First-principles data

| compound | case | theory | remark | common logarithm of the net per-site reaction rate in s⁻¹ at 150 °C, competition from other reactions ignored | common logarithm of the net per-site reaction rate in s⁻¹ at 250 °C, competition from other reactions ignored | common logarithm of the net per-site reaction rate in s⁻¹ at 350 °C, competition from other reactions ignored |
|---|---|---|---|---|---|---|
| amorphous SiO2 with 4.1 OH per nm² | reaction O-H* + Ru(tmm)(CO)3 → O-Ru(CO)3(tmm·H)* (Ru(tmm)(CO)3 = tricarbonyl(trimethylenemethane)ruthenium) at a full inhibitor layer of pivalic acid (bound by tBuCOOH + OH* → C5H9O2* + H2O; 2.8 per nm²), less one molecule per cell,, 1.45 nm² cell, gas at 10 Pa | transition-state theory on r2SCAN+rVV10 | not checked against measurements; an unconfirmed saddle; one patch of a glass that a learned potential made; the product can fall back, so it assumes a further step that takes 1 s; the slab has a lower form; with estimated vibrations | -11.4 | -10.6 | -11.2 |